Simulation summary

Calculations on the reaction O-H* + MoCl5 → O-MoCl4* + HCl at a full inhibitor layer of butyl(dimethylamino)dimethylsilane (bound by SiMe2(nBu)(NMe2) + H* → SiC6H15* + C2H7N; 2.1 per nm²), less one molecule per cell, on amorphous SiO2 with 4.1 OH per 100 Å² of surface (1.45 nm² supercell, gas pressure 10 Pa) with transition-state theory on r2SCAN+rVV10 (remark: not checked against measurements; one patch of a glass that a learned potential made; the slab has a lower form; with estimated vibrations) yield a log10 of the rate constant of desorption of the gaseous product in s⁻¹ (400 °C) of 12.5 and a log10 of the reaction probability per collision (400 °C) of -4.9.